Calculated properties

## ordered CdGe₀.₅Si₀.₅As₂ (I4̄, no. 82)
PBEsol results
arithmetic mean of the Voigt and Reuss shear moduli: 30.53 GPa
isotropic Young's modulus in the Voigt–Reuss–Hill (VRH) scheme: 78.94 GPa
C11: 94.24 GPa
C12: 48.72 GPa
C13: 50.89 GPa

## KRhS2 (P-3m1)
PET-MAD-S 1.6 (machine-learned potential) results
arithmetic mean of the Voigt and Reuss shear moduli: 36.53 GPa
isotropic Young's modulus in the Voigt–Reuss–Hill (VRH) scheme: 93.06 GPa
C11: 130.8 GPa
C12: 49.90 GPa
C13: 35.95 GPa
C33: 114.7 GPa

## SrMg₂SnSi (strontium magnesium tin silicide) (I4mm, no. 107)
PET-OMAD-S (machine-learned potential) results
arithmetic mean of the Voigt and Reuss shear moduli: 26.20 GPa
isotropic Young's modulus in the Voigt–Reuss–Hill (VRH) scheme: 65.72 GPa
C11: 81.65 GPa
C12: 16.65 GPa
C13: 31.27 GPa
C33: 81.10 GPa

## KTlPb2Cl6 (R3)
PET-MAD-S 1.6 (machine-learned potential) results
arithmetic mean of the Voigt and Reuss shear moduli: 5.62 GPa
isotropic Young's modulus in the Voigt–Reuss–Hill (VRH) scheme: 15.51 GPa
C11: 34.52 GPa
C12: 23.67 GPa
C13: 18.16 GPa
C33: 20.00 GPa

## La2YFeRu2Si6 (C2)
PET-OMat-S (machine-learned potential) results
arithmetic mean of the Voigt and Reuss shear moduli: 37.36 GPa
isotropic Young's modulus in the Voigt–Reuss–Hill (VRH) scheme: 101.0 GPa
highest Γ-point phonon frequency of the simulation cell: 380.4 cm⁻¹
ΔE_mix vs. C2/m La₂YFe₃Si₆ and C2/m La₂YRu₃Si₆: -3.658 meV atom⁻¹
ν (Hill average): 0.352
longitudinal wave velocity of the polycrystalline aggregate: 5.256 km/s

## InGaAlSb3 (Cm)
PET-OMAD-S (machine-learned potential) results
arithmetic mean of the Voigt and Reuss shear moduli: 23.34 GPa
isotropic Young's modulus in the Voigt–Reuss–Hill (VRH) scheme: 59.80 GPa
ν (Hill average): 0.281
Vickers hardness H_V from an empirical formula: 3.524 GPa
longitudinal wave velocity of the polycrystalline aggregate: 3.834 km/s
transverse elastic wave velocity in the polycrystal: 2.115 km/s

## LiInS2 (P-4m2)
PET-OMat-S (machine-learned potential) results
arithmetic mean of the Voigt and Reuss shear moduli: 17.60 GPa
isotropic Young's modulus in the Voigt–Reuss–Hill (VRH) scheme: 45.94 GPa
C11: 81.36 GPa
C12: 16.08 GPa
C13: 28.81 GPa
C33: 48.42 GPa

## ScHf₂N₂ (scandium hafnium nitride) (Immm, no. 71)
MACE-MPA-0 (machine-learned potential) results
arithmetic mean of the Voigt and Reuss shear moduli: 99.09 GPa
isotropic Young's modulus in the Voigt–Reuss–Hill (VRH) scheme: 248.6 GPa
ν (Hill average): 0.254
longitudinal wave velocity of the polycrystalline aggregate: 5.417 km/s
transverse elastic wave velocity in the polycrystal: 3.109 km/s
Debye temperature derived from elastic moduli: 427.3 K

## intermetallic SrPdIn (P6̄m2, no. 187)
SevenNet-l3i5 (machine-learned potential) results
remark: doubtful: it relaxed to a cell whose proportions differ from the given one's by over 8%
arithmetic mean of the Voigt and Reuss shear moduli: 14.59 GPa
isotropic Young's modulus in the Voigt–Reuss–Hill (VRH) scheme: 39.35 GPa
C11: 90.03 GPa
C12: 61.16 GPa
C13: 34.38 GPa
C33: 33.99 GPa

## intermetallic NiCuAl (Imma, no. 74)
MACE-MPA-0 (machine-learned potential) results
arithmetic mean of the Voigt and Reuss shear moduli: 62.05 GPa
isotropic Young's modulus in the Voigt–Reuss–Hill (VRH) scheme: 159.2 GPa
ν (Hill average): 0.283
longitudinal wave velocity of the polycrystalline aggregate: 5.642 km/s
transverse elastic wave velocity in the polycrystal: 3.103 km/s
Debye temperature derived from elastic moduli: 440.0 K

## Cs₂SnH₆ (cesium tin hydride) (P3̄m1, no. 164)
LDA results
arithmetic mean of the Voigt and Reuss shear moduli: 13.29 GPa
isotropic Young's modulus in the Voigt–Reuss–Hill (VRH) scheme: 33.28 GPa
C11: 45.98 GPa
C12: 16.69 GPa
C13: 13.65 GPa

## VSi₅C₆ (P3m1, no. 156)
PET-OMat-S (machine-learned potential) results
arithmetic mean of the Voigt and Reuss shear moduli: 132.8 GPa
isotropic Young's modulus in the Voigt–Reuss–Hill (VRH) scheme: 327.7 GPa
C11: 432.0 GPa
C12: 108.4 GPa
C13: 75.58 GPa
C33: 463.8 GPa

## Zr8Co2NiPd (P422)
PET-OMat-S (machine-learned potential) results
arithmetic mean of the Voigt and Reuss shear moduli: 18.52 GPa
isotropic Young's modulus in the Voigt–Reuss–Hill (VRH) scheme: 52.63 GPa
highest Γ-point phonon frequency of the simulation cell: 205.8 cm⁻¹
ΔE_mix vs. I422 Zr₄CoNi and I422 Zr₄CoPd: -5.994 meV atom⁻¹
ν (Hill average): 0.421
longitudinal wave velocity of the polycrystalline aggregate: 4.282 km/s

## intermetallic Zr₆AuSn (Pm3̄, no. 200)
PET-OMat-S (machine-learned potential) results
arithmetic mean of the Voigt and Reuss shear moduli: 59.81 GPa
isotropic Young's modulus in the Voigt–Reuss–Hill (VRH) scheme: 151.4 GPa
C11: 230.8 GPa
C12: 46.11 GPa
C44: 44.40 GPa
ν (Hill average): 0.266

## Rb₂AgAuTe₂ (rubidium silver gold telluride) (P6̄m2, no. 187)
N12 results
arithmetic mean of the Voigt and Reuss shear moduli: 14.12 GPa
isotropic Young's modulus in the Voigt–Reuss–Hill (VRH) scheme: 35.86 GPa
C11: 69.52 GPa
C12: 33.85 GPa
C13: 8.67 GPa
C33: 27.87 GPa

## intermetallic NbNi₆Sn (P4/mmm, no. 123)
PET-OMat-S (machine-learned potential) results
arithmetic mean of the Voigt and Reuss shear moduli: 78.87 GPa
isotropic Young's modulus in the Voigt–Reuss–Hill (VRH) scheme: 206.7 GPa
C11: 263.2 GPa
C12: 143.8 GPa
C13: 142.2 GPa
C33: 255.8 GPa